Q: What does r2SCAN meta-GGA give for ZrGeSi4N8 [Pm]?
A: The volume is 12 Å³/atom.

Task: estimate the MACE-MPA-0 (machine-learned potential) result for Y2MnSe4 [P3m1] (at 1.5 GPa).
Answer: volume 32 Å³/atom

Task: estimate the PET-OMat-S (machine-learned potential) result for SiGe7 [Amm2].
Answer: volume 23 Å³/atom

Q: What does GFN1-xTB (tight binding) give for IrRu6 [P-3m1] (at a pressure of 6 GPa)?
A: The volume is 14 Å³/atom.